{"compound": "rubidium iodide", "space_group": "F-43m, #216", "method": "LDA", "ΔE relative to the B1 phase [meV/atom]": 166.5}
{"compound": "strontium telluride", "space_group": "P63/mmc, #194", "method": "r2SCANh", "remark": "doubtful: it includes the strain energy of another functional's geometry", "ΔE relative to the B1 phase [meV/atom]": 63.72}